DFT results

[HSE06 hybrid DFT] BaPd2S4 (space group P21/m): calculated bandgap energy = 1.79 eV
[r2SCAN+rVV10] Pt3In2Bi (space group #63): calculated bandgap energy = 0.00 eV
[HSE06 hybrid DFT] La7Ta3W4O30 (space group #146): calculated bandgap energy = 4.83 eV
[HSE06 hybrid DFT] FeNb2O6 (space group Pbcn): calculated bandgap energy = 2.00 eV [expt.: optical gap 2.08 eV (columbite, Fe2+ to Nb5+ charge-transfer transition)]
[HSEsol] Ag8In7TcTe8Se8 (space group #5): calculated bandgap energy = 0.80 eV
[r2SCAN+rVV10] Bi3InSn2Se8 (space group C2/m): calculated bandgap energy = 0.47 eV
[HSE06 hybrid DFT] Y4Ti3GeO14 (space group #166): calculated bandgap energy = 4.49 eV
[an optimally tuned hybrid with spin-orbit coupling] LuAP (LuAP): calculated bandgap energy = 8.89 eV
[evGW0] hawleyite (cadmium sulfide): calculated bandgap energy = 2.50 eV [expt.: band gap 2.5 eV (cubic, direct)]
[r2SCAN meta-GGA] La2MoN3 (space group Immm): calculated bandgap energy = 0.00 eV
[r2SCAN+rVV10] SrCa2O3 (space group #164): calculated bandgap energy = 3.90 eV
[HSE06 hybrid DFT] CH2 (space group Pnma): calculated bandgap energy = 7.96 eV
[HSE06 hybrid DFT] Cu2CdGeSe4 (space group Pmn21): calculated bandgap energy = 0.98 eV [expt.: band gap 1.2 eV (orthorhombic)]
[r2SCAN meta-GGA] Fe4Ga (space group #87): calculated bandgap energy = 0.00 eV
[r2SCAN+rVV10] Mg5Al7O16 (space group #10): calculated bandgap energy = 0.00 eV
[HSE06 hybrid DFT] SrGeO2 (space group #59): calculated bandgap energy = 2.88 eV